{"formula": "gas-phase reaction [Sc(iPr)3]2 → 2 Sc(iPr)3", "xc": "a collision-limit estimate on r2SCAN-D4//PBE0-D3(BJ)", "remark": "not checked against measurements", "log10 of an upper bound on the high-pressure rate constant in s⁻¹ (200 °C)": 2.0, "log10 of an upper bound on the high-pressure rate constant in s⁻¹ (300 °C)": 5.3, "log10 of an upper bound on the high-pressure rate constant in s⁻¹ (400 °C)": 7.6}
{"formula": "gas-phase reaction Se(NHtBu)2 → Se(NHtBu) + NHtBu", "xc": "a collision-limit estimate on r2SCAN-D4//PBE0-D3(BJ)", "remark": "not checked against measurements", "log10 of an upper bound on the high-pressure rate constant in s⁻¹ (200 °C)": 0.7, "log10 of an upper bound on the high-pressure rate constant in s⁻¹ (300 °C)": 4.2, "log10 of an upper bound on the high-pressure rate constant in s⁻¹ (400 °C)": 6.7}
{"formula": "gas-phase reaction Nb(NH2)5 → Nb(NH2)4 + NH2", "xc": "a collision-limit estimate on CCSD(T)//PBE0-D3(BJ)", "remark": "not checked against measurements", "log10 of an upper bound on the high-pressure rate constant in s⁻¹ (200 °C)": -12.2, "log10 of an upper bound on the high-pressure rate constant in s⁻¹ (300 °C)": -6.9, "log10 of an upper bound on the high-pressure rate constant in s⁻¹ (400 °C)": -3.1}
{"formula": "gas-phase reaction GeCl3(NMe2) → GeCl3 + NMe2", "xc": "a collision-limit estimate on CCSD(T)//PBE0-D3(BJ)", "remark": "not checked against measurements", "log10 of an upper bound on the high-pressure rate constant in s⁻¹ (200 °C)": -15.1, "log10 of an upper bound on the high-pressure rate constant in s⁻¹ (300 °C)": -9.1, "log10 of an upper bound on the high-pressure rate constant in s⁻¹ (400 °C)": -4.8}
{"formula": "gas-phase reaction GeMe3(hfac) → GeMe3 + hfac", "case": "hfac: hexafluoroacetylacetonato", "xc": "a collision-limit estimate on PBE0-D3(BJ)", "remark": "not checked against measurements", "log10 of an upper bound on the high-pressure rate constant in s⁻¹ (200 °C)": -19.3, "log10 of an upper bound on the high-pressure rate constant in s⁻¹ (300 °C)": -12.4, "log10 of an upper bound on the high-pressure rate constant in s⁻¹ (400 °C)": -7.5}
{"formula": "gas-phase reaction HfI(NMe2)3 → Hf(NMe2)3 + I", "xc": "a collision-limit estimate on ωB97M-V//PBE0-D3(BJ)", "remark": "not checked against measurements", "log10 of an upper bound on the high-pressure rate constant in s⁻¹ (200 °C)": -27.0, "log10 of an upper bound on the high-pressure rate constant in s⁻¹ (300 °C)": -19.3, "log10 of an upper bound on the high-pressure rate constant in s⁻¹ (400 °C)": -13.9}
{"formula": "gas-phase reaction MnBr(CO)5 → Mn(CO)5 + Br", "xc": "a collision-limit estimate on CCSD(T)//PBE0-D3(BJ)", "remark": "not checked against measurements; a large T1 diagnostic", "log10 of an upper bound on the high-pressure rate constant in s⁻¹ (200 °C)": -13.5, "log10 of an upper bound on the high-pressure rate constant in s⁻¹ (300 °C)": -8.2, "log10 of an upper bound on the high-pressure rate constant in s⁻¹ (400 °C)": -4.4}
{"formula": "gas-phase reaction [Sr(OMe)2]2 → 2 Sr(OMe)2", "xc": "a collision-limit estimate on CCSD(T)//PBE0-D3(BJ)", "remark": "not checked against measurements", "log10 of an upper bound on the high-pressure rate constant in s⁻¹ (200 °C)": -8.2, "log10 of an upper bound on the high-pressure rate constant in s⁻¹ (300 °C)": -3.3, "log10 of an upper bound on the high-pressure rate constant in s⁻¹ (400 °C)": 0.1}
{"formula": "gas-phase reaction CHCl3 → CHCl2 + Cl", "xc": "a collision-limit estimate on ωB97M(2)//PBE0-D3(BJ)", "remark": "not checked against measurements", "log10 of an upper bound on the high-pressure rate constant in s⁻¹ (200 °C)": -16.7, "log10 of an upper bound on the high-pressure rate constant in s⁻¹ (300 °C)": -10.8, "log10 of an upper bound on the high-pressure rate constant in s⁻¹ (400 °C)": -6.6}
{"formula": "the gas-phase reaction InH3(NH3) → InH3 + NH3", "xc": "a collision-limit estimate on PBE0-D3(BJ)", "remark": "not checked against measurements", "log10 of an upper bound on the high-pressure rate constant in s⁻¹ (200 °C)": 8.3, "log10 of an upper bound on the high-pressure rate constant in s⁻¹ (300 °C)": 9.6, "log10 of an upper bound on the high-pressure rate constant in s⁻¹ (400 °C)": 10.6}
{"formula": "gas-phase reaction Ru(CO)4(py) → Ru(CO)4 + pyridine", "case": "py: pyridine", "xc": "a collision-limit estimate on CCSD(T)//PBE0-D3(BJ)", "remark": "not checked against measurements", "log10 of an upper bound on the high-pressure rate constant in s⁻¹ (200 °C)": 6.5, "log10 of an upper bound on the high-pressure rate constant in s⁻¹ (300 °C)": 8.6, "log10 of an upper bound on the high-pressure rate constant in s⁻¹ (400 °C)": 10.0}
{"formula": "the gas-phase reaction Ga(OtBu) → Ga + OtBu", "xc": "a collision-limit estimate on PBE0-D3(BJ)", "remark": "not checked against measurements", "log10 of an upper bound on the high-pressure rate constant in s⁻¹ (200 °C)": -26.7, "log10 of an upper bound on the high-pressure rate constant in s⁻¹ (300 °C)": -19.2, "log10 of an upper bound on the high-pressure rate constant in s⁻¹ (400 °C)": -13.9}
{"formula": "gas-phase reaction [Al(SiMe3)3]2 → 2 Al(SiMe3)3", "xc": "a collision-limit estimate on r2SCAN-D4//PBE0-D3(BJ)", "remark": "not checked against measurements", "log10 of an upper bound on the high-pressure rate constant in s⁻¹ (200 °C)": 9.7, "log10 of an upper bound on the high-pressure rate constant in s⁻¹ (300 °C)": 12.2}
{"formula": "the gas-phase reaction Si(NMe2)3(dmp) → Si(NMe2)3 + dmp", "case": "dmp: 3-dimethylaminopropyl", "xc": "a collision-limit estimate on PBE0-D3(BJ)", "remark": "not checked against measurements", "log10 of an upper bound on the high-pressure rate constant in s⁻¹ (200 °C)": -17.4, "log10 of an upper bound on the high-pressure rate constant in s⁻¹ (300 °C)": -10.5, "log10 of an upper bound on the high-pressure rate constant in s⁻¹ (400 °C)": -5.6}
{"formula": "the gas-phase reaction Ba(MeCp)2 → Ba(MeCp) + MeCp", "xc": "a collision-limit estimate on r2SCAN-D4//PBE0-D3(BJ)", "remark": "not checked against measurements", "log10 of an upper bound on the high-pressure rate constant in s⁻¹ (200 °C)": -18.3, "log10 of an upper bound on the high-pressure rate constant in s⁻¹ (300 °C)": -11.6, "log10 of an upper bound on the high-pressure rate constant in s⁻¹ (400 °C)": -6.9}
{"formula": "the gas-phase reaction Ir(EtCp)(CO)2 → Ir(EtCp)(CO) + CO", "xc": "a collision-limit estimate on CCSD(T)//PBE0-D3(BJ)", "remark": "not checked against measurements; a ground state's spin is unsure", "log10 of an upper bound on the high-pressure rate constant in s⁻¹ (200 °C)": -12.4, "log10 of an upper bound on the high-pressure rate constant in s⁻¹ (300 °C)": -7.0, "log10 of an upper bound on the high-pressure rate constant in s⁻¹ (400 °C)": -3.2}